First-principles data

Ba2FeNbO6 in P4/mmm, spins alternating (100) planes; PBE; total magnetic moment per atom: 0.00 μB per atom
InGa2AlO6 in Cm, monoclinic, (001)-plane biaxial strain: +1%; PBEsol; unit-cell edge length a: 12.63 Å; lattice constant b: 3.143 Å; unit cell dimension c: 5.840 Å; density: 5.538 g/cm^3; avg. NN distance r_NN: 1.861 Å; shortest In nearest-neighbour distance: 2.091 Å
InGa5SbAs5 in P3m1, +2% biaxial strain in the (0001) plane; r²SCAN; volume per atom: 25.5 Å³ per atom
Sr3Ti2CrO9 in Cmmm, orthorhombic; r²SCAN; total magnetic moment per atom: 0.13 μB per atom